Simulation summary

With r2SCAN on r2SCAN+rVV10 geometries, we obtain for the adsorbed product of the step O-H* + SiHCl3 → O-SiHCl2* + HCl on (101) surface of α-cristobalite SiO$_{2}$ with a single-silanol density of 4.9 nm⁻² (0.61 nm⁻² coverage) (remark: the product may have lower forms) an adsorption-induced vacuum level shift ΔE$_{vac}$ (relative to the surface without adsorbate) of -0.25 eV.